Computed values

r2SCAN gives the (010) Ca₃Si₈P₁₄ surface (space group P2₁/c) (terminated by Ca over P and, on the other side, terminated by 3 P over 3 Si) an average surface energy of 1.04 J/m^2 and an azimuthally averaged mean surface stress (tensile > 0) of 0.8 N/m.
r2SCAN gives the (110) Th₂Ag surface (space group I4/mcm) (terminated by Th over 2 Ag and, on the other side, terminated by 2 Th over Th) an average surface energy of 1.30 J/m^2 and an azimuthally averaged mean surface stress (tensile > 0) of 1.0 N/m.
r2SCAN predicts that the (21-1) surface of La3Y13O24 (space group C2) (ending in 2 O over O and, on the other side, ending in 3 O over 6 O) has an average surface energy of 0.97 J/m^2, a height of occupied surface states above the valence-band maximum (VBM) of 0.53 eV, a bulk CBM minus lowest unoccupied surface-state energy of 0.33 eV and an azimuthally averaged mean surface stress (tensile > 0) of 0.9 N/m.
r2SCAN gives the (110) surface of Sc3IrZn2 (space group Cmmm) (ending in Sc over Zn, Sc and Ir and, on the other side, ending in Zn over Sc and Ir) an average surface energy of 1.64 J/m^2 and an azimuthally averaged mean surface stress (tensile > 0) of 0.4 N/m.
r2SCAN gives the (110) LaAl surface (space group Cmcm) (terminated by La over La and, on the other side, terminated by Al over La) an average surface energy of 1.11 J/m^2 and an azimuthally averaged mean surface stress (tensile > 0) of 0.9 N/m.
r2SCAN predicts that the (10-11) surface of LaMg2 (space group P63/mmc) (ending in 2 Mg over Mg and, on the other side, ending in La over LaMg) has an average surface energy of 0.89 J/m^2 and an azimuthally averaged mean surface stress (tensile > 0) of 0.5 N/m.
r2SCAN+rVV10 predicts that the (112) surface of Cu2HgSnTe4 (space group I-42m) (ending in Cu2HgSn over 2 Te and, on the other side, ending in 2 Te over 2 Te and Cu2HgSn) has an average surface energy of 0.44 J/m^2 and an azimuthally averaged mean surface stress (tensile > 0) of 0.5 N/m.
r2SCAN gives the (103) surface of AgInSbS4 (space group Imma) (ending in 3 S over S and, on the other side, ending in Sb over 3 S) an average surface energy of 0.32 J/m^2 and an azimuthally averaged mean surface stress (tensile > 0) of 0.2 N/m.
r2SCAN gives the (001) La₂RhIn₈ surface (space group P4/mmm) (terminated by LaIn over 2 In and, on the other side, terminated by 2 In over LaIn) an average surface energy of 0.79 J/m^2 and an azimuthally averaged mean surface stress (tensile > 0) of 1.4 N/m.
r2SCAN gives the (111̄) Zn₂Si₂AsP₃ surface (space group C2) (terminated by ZnSiAsP over ZnP and, on the other side, terminated by SiP over ZnP) an average surface energy of 0.91 J/m^2, a bulk CBM minus lowest unoccupied surface-state energy of 0.59 eV and an azimuthally averaged mean surface stress (tensile > 0) of 0.8 N/m.
r2SCAN gives the (110) Be₂GeSiAs₄ surface (space group I4̄) (terminated by As over BeSi and, on the other side, terminated by BeGeAs₂ over As) an average surface energy of 0.96 J/m^2, a bulk CBM minus lowest unoccupied surface-state energy of 0.37 eV and an azimuthally averaged mean surface stress (tensile > 0) of 0.7 N/m.
r2SCAN gives the (110) surface of Ni7Pt (space group Fm-3m) (ending in 4 Ni over Ni3Pt and, on the other side, ending in Ni3Pt over 4 Ni) an average surface energy of 2.32 J/m^2 and an azimuthally averaged mean surface stress (tensile > 0) of 2.0 N/m.
r2SCAN gives the (001) SrIrGe₃ surface (space group I4mm) (terminated by half a plane of Ge over 2 Ge and, on the other side, terminated by half a plane of Ge over Sr) an average surface energy of 1.24 J/m^2 and an azimuthally averaged mean surface stress (tensile > 0) of -0.1 N/m.
r2SCAN gives the (001) surface of chalcopyrite TlCuS2 (space group I-42d) (ending in TlCu over 2 S and, on the other side, ending in 2 S over TlCu) an average surface energy of 0.41 J/m^2 and an azimuthally averaged mean surface stress (tensile > 0) of 0.3 N/m.
r2SCAN gives the (101) LaAuGa surface (space group Imm2) (terminated by La over La and 2 Ga and, on the other side, terminated by 2 Au over 2 Ga) an average surface energy of 1.34 J/m^2 and an azimuthally averaged mean surface stress (tensile > 0) of -0.4 N/m.
r2SCAN predicts that the (11-20) surface of Y3Ni2In3 (space group P-62m) (ending in 2 Ni over Y and, on the other side, ending in 2 In over In) has an average surface energy of 1.25 J/m^2 and an azimuthally averaged mean surface stress (tensile > 0) of 0.9 N/m.
r2SCAN gives the (101̄0) MoRu₇ surface (space group P6̄m2) (terminated by 2 Ru over MoRu and, on the other side, terminated by 2 Ru over 2 Ru and MoRu) an average surface energy of 2.99 J/m^2 and an azimuthally averaged mean surface stress (tensile > 0) of 3.5 N/m.
r2SCAN predicts that the (0001) surface of AlB2-type TaB2 (space group P6/mmm) (ending in Ta over 2 B and, on the other side, ending in 2 B over Ta) has an average surface energy of 2.60 J/m^2 and an azimuthally averaged mean surface stress (tensile > 0) of 1.9 N/m.
r2SCAN predicts that the (0001) surface of Zr6CO (space group P-31c) (ending in 3 Zr over C and, on the other side, ending in O over 3 Zr) has an average surface energy of 1.78 J/m^2 and an azimuthally averaged mean surface stress (tensile > 0) of 1.0 N/m.
r2SCAN gives the (001) La₄Ni₂Zn₃ surface (space group P2/m) (terminated by La over La and Ni and, on the other side, terminated by Zn over Zn) an average surface energy of 0.93 J/m^2 and an azimuthally averaged mean surface stress (tensile > 0) of -0.1 N/m.
r2SCAN predicts that the (110) YbNi₄Au surface (space group F4̄3m) (terminated by 2 Ni over YbNi₂Au and, on the other side, terminated by YbNi₂Au over 2 Ni) has an average surface energy of 1.78 J/m^2 and an azimuthally averaged mean surface stress (tensile > 0) of 1.5 N/m.
r2SCAN gives the (101̄0) SrMgAu₂Ga₂ surface (space group P3̄m1) (terminated by half a plane of SrMg over AuGa) an average surface energy of 1.09 J/m^2 and an azimuthally averaged mean surface stress (tensile > 0) of 0.4 N/m.
r2SCAN gives the (101̄1) Ba₂CoRhGa₆ surface (space group R3̄m) (terminated by Rh over Ga and, on the other side, terminated by Ga over 2 Ga) an average surface energy of 1.00 J/m^2 and an azimuthally averaged mean surface stress (tensile > 0) of 0.4 N/m.
r2SCAN gives the (100) surface of FeCo3 (space group P4/mmm) (ending in 2 Co over FeCo and, on the other side, ending in FeCo over 2 Co) an average surface energy of 2.81 J/m^2 and an azimuthally averaged mean surface stress (tensile > 0) of 2.4 N/m.
r2SCAN predicts that the (021) Cu₂TeS₃ surface (space group Cc) (terminated by half a plane of S over Cu and S and, on the other side, terminated by half a plane of S over Cu) has an average surface energy of 0.27 J/m^2 and an azimuthally averaged mean surface stress (tensile > 0) of 0.1 N/m.
r2SCAN gives the (110) Cr3Si-type Nb₃Pt surface (terminated by Nb over Pt and, on the other side, terminated by Nb over Nb and Pt) an average surface energy of 2.76 J/m^2 and an azimuthally averaged mean surface stress (tensile > 0) of 1.7 N/m.
r2SCAN predicts that the (100) surface of MgCu2-type SrAl2 (space group Fd-3m) (ending in Sr over 2 Al and, on the other side, ending in 2 Al over Sr) has an average surface energy of 0.92 J/m^2 and an azimuthally averaged mean surface stress (tensile > 0) of 0.4 N/m.
r2SCAN gives the (101̄1) surface plane of Ca₅V₃O₁₂(O₂) (space group P6₃/m) (terminated by O (out of 4 O) over half a plane of Ca, half a plane of O and CaVO and, on the other side, terminated by half a plane of O over half a plane of Ca, 3 O (out of 4 O) and CaVO) an average surface energy of 0.73 J/m^2 and an azimuthally averaged mean surface stress (tensile > 0) of 0.6 N/m.
r2SCAN predicts that the (111) LaRhSi surface (space group P2₁3) (terminated by Rh over 3 Si and, on the other side, terminated by La over Si) has an average surface energy of 1.45 J/m^2 and an azimuthally averaged mean surface stress (tensile > 0) of 1.1 N/m.
r2SCAN predicts that the (001) ZrCuGeAs surface (space group P4/nmm) (terminated by 2 Cu over As and, on the other side, terminated by As over Zr) has an average surface energy of 1.48 J/m^2 and an azimuthally averaged mean surface stress (tensile > 0) of 1.5 N/m.
r2SCAN predicts that the (100) GdIn₃ surface (space group Pm3̄m) (terminated by 2 In over GdIn and, on the other side, terminated by GdIn over 2 In) has an average surface energy of 0.87 J/m^2 and an azimuthally averaged mean surface stress (tensile > 0) of 1.6 N/m.